First-principles data

clean (0001) surface of ruthenium, surface Ru atom (bonded to 9 Ru, and to 2 C of the adsorbate; 0.1 Å above the adsorbate-free surface's top heavy atom) beside intact adsorbed Mo(C6H6)2, at a coverage of 0.99/nm²; r2SCAN+rVV10 (remark: partly dissociated, with a bond stretched by over 18%; at best metastable, as a reacted form is lower); minimum Ru–Ru bond length 2.63 Å; largest bond length d(Ru–Ru) 2.78 Å; distance from Ru to the nearest C atom of the adsorbate 2.17 Å; d_max(Ru–C_ads) 2.42 Å
bilayer of α-In2Se3-type In2S3 (fourfold side down) on α-In2Se3-type In2S3 (fourfold side up) midway between AcBbA BcCaB and AcBbA CaAbC stacking, under +2% biaxial strain, stacking listed bottom to top, anions in uppercase; LDA (remark: not checked against measurements; a layer's own planes slip at some shifts, so it may keep its form only by symmetry); interlayer sliding energy measured from the AcBbA BcCaB registry 25.13 meV per unit cell; interlayer gap Δz between the interfacial atomic planes 2.951 Å
reaction Ti(CH3)2Cp2* → Ti(CH2)(CH3)Cp2* + H* on Si-terminated C54-TiSi2(111) precovered with 8.8 Cl per nm², 1.82 nm² surface supercell; harmonic transition-state theory on optB88-vdW//rev-vdW-DF2 (remark: the same calculation in rev-vdW-DF2 missed its lab check on clean surfaces' barriers; the surface itself rearranges; the layer rearranges into a lower form than its reference; the barrier may be far too high, as the path may not begin at the reactant's lowest pose; counts from the reactant's rearranged layer; the top may be too high, as its layer is in a higher form than the reactant's; may include a further rebuilding of the surface; only an estimate, as no saddle converged; may be too fast, as any rise to the separated fragments isn't counted); log₁₀ of the forward rate constant kf (s⁻¹) at 200 °C -17.3; log₁₀ of the forward rate constant kf (s⁻¹) at 300 °C -11.9; log₁₀ of the forward rate constant kf (s⁻¹) at 400 °C -8.1
silver cluster (n = 3) on a bare RuO2(110) substrate, lowest-energy structure found, unreacted with the surface; r2SCAN+rVV10 (remark: this method missed its lab check; the slab's magnetism may be an artefact); energy released per atom when isolated adatoms aggregate into the cluster (positive if exothermic) 0.73 eV; dissociation energy for loss of one atom as an isolated adatom 1.00 eV; E/atom above the bulk metal 0.73 eV; binding energy per atom relative to free atoms (positive = bound) 2.44 eV
Zn2SnO4 [P4122], Ru_Sn; r²SCAN (remark: the spin is unsure); local magnetic moment on the Ru atom in charge state 0, within its PAW sphere 1.58 μ_B; local magnetic moment on the Ru atom in charge state -1, within its PAW sphere 0.87 μ_B
zincblende CdTe, Re_Cd; r2SCAN+rVV10; nearest-neighbor Re-Te distance (charge state +1) 2.61 Å; off-center distance of the Re dopant, charge state +1 0.05 Å; nearest-neighbor Re-Te distance (charge state 0) 2.59 Å; off-center distance of the Re dopant, charge state 0 0.09 Å
wurtzite ZnO, Mg_Zn-Cu_Zn associate, charge +1, spin 1, about C1 symmetry, nucleus: Zn with 4 O at 1.95 to 2.04 Å, 3.29 Å from the atom with the most spin; r2SCAN on HSE06 geometries; quadrupole coupling constant of ⁶⁷Zn 9.89 MHz; spin density integrated over the atom's Voronoi cell 0.007 electrons
layered hexagonal polymorph of AlN (kept unbuckled) containing 4.17% silicon in its cation sublattice and 4.17% carbon in its anion sublattice, 0 GPa, Al46Si2C2N46 quasirandom supercell, single configuration; r2SCAN+rVV10 (remark: not checked against measurements); relative energy (wurtzite phase = 0) 244.9 meV per formula unit
H interstitial in amorphous In-Ga-Sn-O (In:Ga:Sn = 1:1:1), per-site values, averaged; HSE (remark: a learned potential made the glass; not checked against measurements; in r2SCAN it would probably ionise first at some sites; a larger cell would probably lower r2SCAN's barrier at some sites); lowest saddle-point energy relative to the metal-bound H state for a single hop to a hydroxyl, q = -1 1.02 eV
binding of neutral C5H8O2 to [Ti(C5H7O2)(OH)3(H2O)] in water yielding [TiO(C5H7O2)2(H2O)] and 2 H2O, ligand, in any protonation state: acetylacetonate; ωB97M-V/SMD//B3LYP-D4 with no outer waters (remark: not checked against measurements, and ωB97M-V/SMD's mean absolute error on binding constants is 9.3 log units); base-10 logarithm of the equilibrium constant at 25 °C 3.0; standard Gibbs free energy change for the reaction at 25 °C -17.0 kJ/mol
the aqueous cleavage of the Ta-O bond of TaO(OH)2-OTaO(OH)2 (a cluster model of Ta2O5) by HF2⁻, 4 further explicit waters, etchant at 1 mol/L, a path on which the metal first binds the new group; ωB97M-V/SMD//B3LYP-D4 (remark: this method missed its lab check; includes the metal's uptake of water; the metal may hold too few waters; forms with a further bridge, which can be much lower, were left out); electronic energy of the entrance-channel complex relative to the separated-reactant asymptote -166.5 kJ/mol; electronic energy change from the separated reactants to the first transition state (forming the Ta-F bond) -142.0 kJ/mol; electronic energy of the first intermediate (bond intact, new non-water ligand on the metal) relative to the separated reactants -211.7 kJ/mol; Eel(INT2) − Eel(separated reactants) with the bond intact and a new non-H2O ligand on the metal -245.5 kJ/mol; electronic energy of TS3 (2 H transfers) relative to the separated reactants -191.3 kJ/mol; relative electronic energy of intermediate 3 (bond intact, new non-water group bound to the metal) vs. separated reactants -218.2 kJ/mol
non-crystalline Ga2O3, O atom (bonded to 3 Ga; 2.96 Å from the defect) at an O vacancy with one H 3.0 Å away (charge -1; as H on metal; the missing O was bonded to 3 Ga; the metals nearest to the vacant site are Ga at 1.5 Å, Ga at 1.8 Å, Ga at 2.3 Å, Ga at 3.2 Å and Ga at 3.5 Å); r²SCAN (remark: such values missed their lab check; a learned potential made the glass; metals trap two of the electrons); ¹⁷O QCC (C_Q) 5.93 MHz; asymmetry parameter of the nuclear quadrupole interaction 0.26
the reaction CH3CH(CH3)OH* → CH3CH(CH3)O* + H* on Rh(111) precovered with 1.3 hfac per nm², 1.57 nm² cell, hfac: hexafluoroacetylacetonate; harmonic transition-state theory on rev-vdW-DF2 (remark: this method missed its lab check on clean surfaces' barriers; the barrier may be too high, as the path starts above the reactants' lowest state; may be too fast, as any rise to the separated fragments isn't counted); log₁₀ of the forward rate constant kf (s⁻¹) at 200 °C 3.8; log₁₀ of the forward rate constant kf (s⁻¹) at 300 °C 5.5; log₁₀ of the forward rate constant kf (s⁻¹) at 400 °C 6.7
β-Si3N4(0001) surface terminated with 6.0 NH2 and 6.0 NH per nm², band of the rock of NH2 bonded to Si (2 modes per cell) at the reacting site after the step N-H* + Si(nPr)(OMe)3 → N-Si(nPr)(OMe)2* + MeOH, 1.5 nm² supercell; rev-vdW-DF2 (remark: such values missed their lab check in r2SCAN+rVV10; the product may have lower forms); harmonic band position averaged over modes with intensities as weights 900 cm⁻¹
non-crystalline Ga-Zn oxide of metal composition Ga:Zn = 1:2, O atom (neighbours Ga at 1.77 Å (which has 3 O), Zn at 1.98 Å (4 O), Zn at 2.04 Å (4 O); 3.35 Å from the defect) at an O vacancy (charge +2; the missing O was bonded to 1 Ga and 2 Zn; nearest metals Zn at 1.7 Å, Ga at 2.6 Å, Zn at 3.1 Å, Zn at 3.2 Å and Ga at 3.3 Å), 1 eV broadening, energies calibrated against the measured ZnO peak; r2SCAN with a full core hole (remark: such values missed their lab check; a learned potential made the glass); energy position of peak 5 of 5 in the O K-edge X-ray absorption near-edge structure 545.5 eV
bixbyite-structure Y2O3(111) fluorinated to 3.1 F per nm², reaction Y* + 3 F* + 3 SiH4(g) → Y vacancy + YH3(g) + 3 SiH3F(g) at a top Y atom (originally bonded to 3 O and 3 F), surface unit cell of 1.94 nm²; HSE06-D3(BJ)//r2SCAN+rVV10 (remark: r2SCAN+rVV10 missed its lab check on which materials etch); overall ΔE per removed atom 12.50 eV
Mo [Im-3m], Mn-O pair (Mn on Mo's site and interstitial O), 108-site supercell, 3.24 Å apart, sharing 2 host neighbours, O beside 4 Mo; RPBE on rescaled r2SCAN geometries (remark: not checked against measurements; the functionals find different magnetic states); pair binding energy (positive when binding is favorable) 0.163 eV
aqueous [MoO(H3SiO4)(OH)2(H2O)2], distorted octahedral, doublet, ligand bound by 1 O, protonated at O ×3; ligand, in any protonation state: silicate; B3LYP-D4/C-PCM with no outer waters; harmonic wavenumber of the highest-frequency mode 3833 cm⁻¹
ordered Mg0.75Cd0.25Te [P-43m], Re_Mg, ordered alloy; DD-RSH-CAM; ZPL position for electron capture by a center of charge +1 2.28 eV; lattice reorganization energy λ (e⁻ capture, initial q = +1) 0.43 eV; avg. phonon energy (e⁻ capture at q = +1) 19 meV; lower bound on the HR factor for electron capture at charge +1 22.5; classical barrier height Eb for radiationless electron capture at defect charge +1 2.00 eV; vertical emission energy for radiative electron capture by the +1 state 1.85 eV
ZrSiO4 [I41/amd], F on O's site next to La on Zr's site, charge -1, spin 1/2, about Cs symmetry, nucleus: Zr with 7 O at 2.14 to 2.35 Å and 1 F at 2.38 Å, with the most spin; HSE (remark: not checked against measurements; this charge is never the stable one); CQ(⁹¹Zr) -48.8 MHz; nuclear quadrupole coupling asymmetry η 0.66
amorphous In-Ga-Zn oxide (In:Ga:Zn = 2:1:2), O atom (bonded to 2 In and 2 Zn; 3.23 Å from the defect) at an O vacancy with one H 2.9 Å away (charge -1; as H on metal; the missing O was bonded to 2 Ga and 1 Zn; the metals nearest to the vacant site are In at 2.1 Å, In at 2.1 Å, Zn at 2.2 Å, Zn at 3.3 Å and Ga at 3.4 Å); LAK on r2SCAN geometries (remark: such values missed their lab check; a learned potential made the glass; it may ionize in a larger cell; metals trap two of the electrons, and in HSE06 such forms are almost never as stable as charge +1; includes a lasting rearrangement of the glass); ¹⁷O QCC (C_Q) 2.22 MHz
[Al(C3H2O4)3]3− in water, octahedral, singlet, ligand bound by 6 carboxyl O; ligand, in any protonation state: malonate; ωB97M-V/SMD//B3LYP-D4 with no outer waters; highest occupied orbital eigenvalue εH -9.741 eV; E(LUMO) (may correspond to a diffuse state) 0.860 eV; implicit solvation energy -1407.0 kJ/mol; μ about the COM 4.43 D
hydroxyl-terminated bixbyite In2O3(111) with 3.4 bridging OH groups per square nanometer, N atom (in C6H18N3Ti; bonded to 2 C and Ti, and to In of the surface; one of 2 alike) of the adsorbed product of the step O-H* + Ti(NMe2)4 → O-Ti(NMe2)3* + HNMe2, at a coverage of 0.56/nm²; r2SCAN ΔSCF on r2SCAN+rVV10 geometries (remark: not checked against measurements; the product may have lower forms); N 1s XPS chemical shift vs. N bonded to 2 C and Ti in gas-phase Ti[N(CH3)2]4 -0.47 eV; initial-state part of the N 1s shift (relative to N bonded to 2 C and Ti in gaseous Ti(NMe2)4) 0.59 eV; final-state (screening) part of the N 1s shift (relative to N bonded to 2 C and Ti in gaseous Ti(NMe2)4) -1.06 eV
the gas-phase dissociation Si(GeH3)(NMe2)3⁺ → Si(GeH3)(NMe2)2 + NMe2⁺ (rearranged); ωB97M-V//ωB97X-D3(BJ) (remark: not checked against measurements); E_diss at 0 K 2.39 eV
Ti on W's site in free-standing monolayer 2H-WTe2; HSE (remark: a lower bound, as the guest's own compounds aren't counted; not checked against measurements); formation energy of the neutral defect (W-rich, Ti from hcp Ti) -1.15 eV; formation energy of the neutral defect (Te-rich, Ti from hcp Ti) -1.54 eV
interstitial O near the interface of SiO2 on the polar faces of 4H-SiC (model 3), 1.0 Å into the amorphous SiO2 from interface 1, the Si face, (0001), of 4H-SiC against SiO2, bonded to 2 Si at charge 0, bonded to 2 Si at charge -2; HSE (remark: one site in one model; the defect moves or rebonds away from this site); net spin moment of the cell at charge -2 0.00 μ_B; shortest bond distance from the O atom, to a neighbouring Si, charge state -2 1.638 Å; IAO partial charge on O (charge state -2) -0.90 e
the gas-phase dissociative electron attachment e⁻ + Y(NMe2)2(OH) → Y(NMe2)(OH) + NMe2⁻; B2GP-PLYP-D3(BJ)//ωB97X-D3(BJ) (remark: not checked against measurements); Eth (thermochemical, 0 K) 3.06 eV
one O2 molecule on free-standing graphene with a divacancy; HSE06-D3(BJ) on r2SCAN+rVV10 geometries (remark: r2SCAN+rVV10 missed its lab check on the few such cases measured; bonds of the sheet break open; one such state, which may not be the lowest); energy relative to the free gas, dissociated and chemisorbed -8.45 eV
InGaZnO4 [P2/m], Zn_Ga-N_O associate, ordered cations, at the O site with nearest neighbours 2 Ga + 2 Zn (d_avg = 2.03 Å), spin moment 1 μB in the -1 charge state and 0 μB in the -2 charge state; HSE (remark: the pair isn't bound at some charges; such values missed their lab check); spectral width of the emission at T = 0 K (h⁺ capture, initial q = -2) 0.40 eV
diffusion of the pair of substitutional Cl and a vacancy on Al sites along the Σ5 (210)[001] symmetric tilt grain boundary in L12 Al3Sc; RPBE (remark: not checked against measurements); barrier height for diffusive migration along [001] 1.47 eV; barrier height for diffusive migration along [1-20] 1.71 eV; lowest activation energy for migration along the boundary minus that in the bulk 0.05 eV; migration barrier in the easiest direction minus the bulk's, plus the segregation energy -2.02 eV
alpha-Al2O3 [R-3c], Ga_Al-Cl_O associate, charge 0, spin 1/2, about C1 symmetry, nucleus: O with 3 Al at 1.83 to 1.93 Å and 1 Ga at 1.98 Å, 1.98 Å from the atom with the most spin; HSE (remark: this charge is never the stable one); smallest-magnitude principal value of the ¹⁷O hyperfine tensor -115 MHz; principal component of A(¹⁷O) with the second-largest magnitude -115 MHz; ¹⁷O A-tensor eigenvalue of largest magnitude -164 MHz; core spin-polarisation contribution to A_iso(¹⁷O) 11.7 MHz
glassy Nb2O5, reaction Nb-O + H2S → Nb-SH + H-O of one molecule with one Nb-O bond, with the unreacted molecule near a typical 2.01 Å bond between the Nb to be attacked (5 O neighbors) and the leaving O (2 Nb neighbors, bond angle 141°); r2SCAN+rVV10 (remark: a learned potential made the glass; other bonds change too); QTAIM charge of the attacked Nb center 2.82 e; Bader charge on the leaving O atom -1.13 e; atoms-in-molecules (AIM) net charge of the molecule's sulfur 0.12 e; net Bader charge on the transferring H 0.00 e